Simulation summary

SrO6Cl2 (Fdd2, No. 43), chlorine-site sulfur, 1 in 8 / MACE-MPA-0 (machine-learned potential) / ΔE_sub: -4.0 eV
PbCd5S3Te3 (Cm, No. 8) / PBEsol / calculated largest spacing between adjacent energy levels near the Fermi level: 0.973 eV / calculated gap between the highest occupied and lowest unoccupied levels: 0.973 eV
Sc3Zr (P4/mmm) / PET-OMat-S (machine-learned potential) / formation energy: 0.0 eV atom⁻¹
Zr4NbC4, thin film exposing the (001) face, about 9 Å thick (on the ordered crystal's own axes), with B for the outermost C / r2SCAN / workfunction: 4.3 eV
ZrPd2O6 (P-31m, No. 162), palladium-site iridium, 1 in 6 / r2SCAN / lattice parameter along the a axis: 5.111 Å / cell length c: 4.517 Å / average nearest-neighbor distance at the 6-coordinate dopant site: 1.987 Å / volumetric strain based on volume per atom: 0.430 %
Ti3Ru2Au (P4/mmm, No. 123) / PET-OMat-S (machine-learned potential) / lowest optical phonon frequency at Γ (imaginary shown as negative): 62.07 cm-1
In3Al2NP4 (0 1 0) surface (Cm, No. 8), 5.9 Å film / HSE06 / calculated electronic band gap: 1.5 eV
Sc2SiSe (11-20) surface (R-3m, No. 166), 7.6 Å film / LDA / workfunction: 4.2 eV